Q: What does r2SCAN give for a substitutional Nb impurity at the Mo site (Nb_Mo) (site 2 of 2) in α-nickel(II) molybdate (space group C2/m, No. 12) (doped with 25% niobium)?
A: The lattice constant a is 9.548 angstrom, the unit-cell parameter b is 8.619 angstrom, the lattice constant c is 7.699 angstrom, the mean distance between the dopant and its 4 nearest neighbours is 1.899 angstrom and the per-atom volume change ΔV/V0 is -0.710 %.